Simulation summary

We ran RPBE on NH2 on the bare RuAl(110) surface (1.00 intact molecules per nm²) and found that its shortest N_ads–Ru_surf bond distance is 2.12 Å.

We ran PW6B95-D3(BJ)//ωB97X-D3(BJ) (ωB97X-V for some structures) on the gas-phase reaction Ru(cymene) + Si(OH)(NH2)3 → RuH(OSi(NH2)3)(cymene) (second reactant: a molecular model of a silanol on nitride; surface modeled: silicon nitride; cymene: p-cymene) (remark: not checked against measurements) and found that its reaction enthalpy ΔHr (298 K) is -166.0 kJ/mol.